Computed values

DFT-PBEsol run on Ti diffusion in bulk hcp Ru (remark: the same calculation in r2SCAN missed its lab check) finished: substitutional Ti energy relative to the most stable Ti site there = 0.00 eV, excess energy of the Ti_Ru–V_Ru defect complex over the most favorable Ti state there = 2.97 eV